DFT results

crystal  space group  system  theory  remark  W$_{sep}$(with P) − W$_{sep}$(pure) per P atom for rigid cleavage [eV]  σ$_{max}$ of the rigid traction–separation curve [GPa]  peak traction change Δσ$_{max}$/σ$_{max}$,0 relative to the pure crystal [%]
Cu  Fm-3m  cleavage through a sheet of P on Cu sites in the (111) plane, 4.52 P per nm² or 1 per 4 primitive cells of the plane, neutral cell, cut between atomic planes 2.06 Å apart  r²SCAN  not checked against measurements  -0.95  18.0  -18.9
Co  P63/mmc  cleavage through a sheet of P on Co sites in the (0001) plane, 4.78 P per nm² or 1 per 4 primitive cells of the plane, neutral cell, cut between atomic planes 1.98 Å apart  GGA-PBEsol  not checked against measurements  -0.99  32.2  -11.3
Ru  P6$_{3}$/mmc  (0001) cleavage through a layer of substitutional P on Ru sites, 3.95 P atoms/nm² (1 per 4 primitive surface cells), charge-neutral supercell, cleaved between atomic layers 2.13 Å apart  r²SCAN  not checked against measurements  -1.83  32.9  -16.9